Computed values

r2SCAN gives Cs3CuRhO5 (space group C2/m) a maximum on-site magnetic moment of 1.25 μB, a saturation magnetic polarisation Js of 0.00 T and a magnetic energy difference ΔE = E_other − EFM (lowest-energy other order) of -1 meV per magnetic atom.
r2SCAN+U gives MnAsO4·H2O (space group C2/c) a maximum on-site magnetic moment of 3.34 μB, a saturation magnetic polarisation Js of 0.00 T and a magnetic energy difference ΔE = E_other − EFM (lowest-energy other order) of -6 meV per magnetic atom.
r2SCAN+U predicts that SrCo3O6 (space group C2221) has a maximum on-site magnetic moment of 1.04 μB, a saturation magnetic polarisation Js of 0.00 T and a magnetic energy difference ΔE = E_other − EFM (lowest-energy other order) of -4 meV per magnetic atom.
r2SCAN gives La2AlNbO6 (space group P-1) a maximum on-site magnetic moment of 0.79 μB and a saturation magnetic polarisation Js of 0.00 T.
r2SCAN gives TiCo7 (space group Fm-3m) a maximum on-site magnetic moment of 2.05 μB, a saturation magnetic polarisation Js of 1.36 T, an absolute value of the spin polarization at EF of 71 % and a magnetic energy difference ΔE = E_other − EFM (lowest-energy other order) of 123 meV per magnetic atom.
r2SCAN gives NiCoVSe4 (space group Imma) a maximum on-site magnetic moment of 2.15 μB, a saturation magnetic polarisation Js of 0.01 T and an absolute value of the spin polarization at EF of 68 %.
r2SCAN gives Fe7CdN2 (space group P4/mmm) (remark: the magnetic order is undecided) a maximum on-site magnetic moment of 3.00 μB, a saturation magnetic polarisation Js of 1.85 T, an absolute value of the spin polarization at EF of 76 % and a magnetic energy difference ΔE = E_other − EFM (lowest-energy other order) of 1 meV per magnetic atom.
r2SCAN gives VMnCo2 (space group Fm-3m) a maximum on-site magnetic moment of 3.36 μB, a saturation magnetic polarisation Js of 1.45 T, an absolute value of the spin polarization at EF of 74 % and a magnetic energy difference ΔE = E_other − EFM (lowest-energy other order) of 109.5 meV per magnetic atom.